DFT (PBE) predicts that CrFeSb2 (P-3m1) has a density of states within about 0.2 eV of the Fermi level of 0.770 states/eV per atom, a mean Fermi velocity of 3.171 10⁵ m/s, a spin polarisation near the Fermi level of 53.19 % and a largest spin moment on one atom of 2.624 μB.